r2SCAN+rVV10 gives the reaction F* + Hf(OtBu)4 → OtBu* + HfF(OtBu)3 (Hf(OtBu)4 = tetrakis(tert-butoxo)hafnium) on a-Si₃N₄ (F: 4.3 nm⁻², NH: 4.3 nm⁻²) (supercell area of 1.16 nm²) (remark: its edge-sharing tetrahedra may be unusually reactive; one patch of a glass that a learned potential made; the slab has a lower form) a length of the new O-Si bond in the product of 1.61 Å.